Computed values

Calculations on a surface Co atom (bonded to 9 Co, and to C and N of the adsorbate; 0.1 Å below the adsorbate-free surface's top heavy atom) beside intact adsorbed benzotriazole on pristine Co(0001) (coverage 1.19 per nm²) with RPBE ΔSCF on r2SCAN+rVV10 geometries (remark: its lab check passed, but had no case like this; its calibration, in a metal, may not carry over; about the mean of a spin-split line) yield a binding energy of the Co 2p3/2 photoemission line (zero at the Fermi level, calibrated using one measured line) of 778.06 eV.